At the r2SCAN+rVV10 level, H2 adsorbed on a full inhibitor layer of trimethoxy(phenyl)silane (bound by SiPh(OMe)3 → SiC9H13O3* + ½ H2; 1.3 per nm²) on clean (110) surface of tungsten (1.48 nm² cell) (remark: this method missed its lab check on layers' densities and losses; some of the layer's molecules broke further as it was packed) shows an adsorption energy for molecular (undissociated) adsorption, negative if favorable of -0.10 eV.